Calculated properties

Compound & Symmetry & Functional & Result \\
\hline
Nb3Co8Pt & P3m1 & r2SCAN & intraband plasma frequency 2.21 eV; Fermi velocity v$_F$ (rms) 1.58 ×10⁵ m/s; ρλ 17.8 ×10⁻¹⁶ Ω m²; minimum unscreened plasma frequency 1.74 eV; maximum plasma frequency 2.41 eV; resistivity × MFP along the best axis 15.4 ×10⁻¹⁶ Ω m² \\
orthorhombic UTlSeS$_2$ & Pmmn, no. 59 & r²SCAN+rVV10 & main component V$_{zz}$ of the EFG tensor at Tl 4.43 ×10²¹ V/m²; EFG asymmetry (Tl) 0.86; main component V$_{zz}$ of the EFG tensor at Se -1.77 ×10²¹ V/m²; EFG asymmetry (Se) 0.62; main component V$_{zz}$ of the EFG tensor at S -0.79 ×10²¹ V/m²; EFG asymmetry (S) 0.04 \\